## V2TaCrNb2C6 [C2, No. 5]
MACE-MPA-0 (machine-learned potential) results
remark: not the ground state; doubtful: the cell and its end members may not have kept one structure
alloy formation enthalpy from the Imm2 parent compounds VTaNbC3 and VCrNbC3: -5.192 meV/atom